Simulation summary

formula & symmetry & method & B_0 [GPa] \\
\hline
BeGePAs & R3m & PBEsol & 81 \\
SnSi3 & Fmm2 & PBE & 63 \\
Al₃In₃As₅P & Cm & PET-OMAD-S (machine-learned potential) & 62 \\
RbK2TaO8 & I-4 & PBEsol & 34 \\